With r²SCAN, we obtain for Ag2MgGeS4 (I-4) a CB to CB+1 separation ΔE at the CBM k-point of 1.40 eV, a minimum VB1–VB2 splitting over states near the VBM of 0.15 eV, a lowest hole effective mass in any crystal direction of 1.95 m0, a maximum eigenvalue of the hole effective-mass tensor of 2.24 m0, a magnitude of the exchange splitting of the valence band edge of 0.00 eV and an energy separation between the highest and second-highest valence bands at the VBM k-point of 0.21 eV. With r²SCAN, we obtain for monoclinic Tl2MgSiO4 (Pc) an average volume per atom of 15.4 Å3/atom. Calculations on the (0001) face of rhombohedral Ru5Rh7 (R3m) with RPBE yield an E_ad of O using RPBE of 0.74 eV, an E_ad of N using RPBE of 0.15 eV and a nitrogen adsorption energy minus oxygen adsorption energy calculated with the RPBE functional of -0.59 eV. With r²SCAN, we obtain for the (116) face of tetragonal ZrIn2 (I41/amd) (slab: large) a r²SCAN adsorption energy of OH of -1.59 eV, a r²SCAN adsorption energy of N2 of -1.04 eV and an adsorption energy of OH relative to that of N2 at the r²SCAN level of -0.56 eV. Calculations on the (111) face of thenardite-type Cd2SiO4 with r²SCAN yield an ionization potential (IP) of 5.36 eV. With r²SCAN, we obtain for a neutral Co vacancy in TiMn2Co4Sb3 (P42/nmc) (Co-rich) a formation energy of 0.23 eV. Calculations on tetragonal Ba3GeO5 (I4/mcm) with r²SCAN yield a formation enthalpy of -2.74 eV per atom. With DD-r2SCANH with spin-orbit coupling, we obtain for orthorhombic Na2W2O7 (Cmc21) a calculated band gap E_g of 4.36 eV. Calculations on monoclinic Ba32Y15CuO48F16 (Cm) with HSE06 yield a calculated E_g (with SOC) of 1.98 eV. Calculations on tetragonal PtS (P42/m) with r²SCAN yield a formation enthalpy of -0.51 eV per atom. As measured, PtS (cooperite, P42/mmc) has a formation enthalpy of -81.6 kJ/mol. Calculations on Li4PtAg4Sn3 (P31m) with r²SCAN yield a total magnetic moment per atom of 0.00 μB/atom. Calculations on monoclinic Sn5O6 (Cc) with r²SCAN yield an average volume per atom of 18.7 Å3/atom.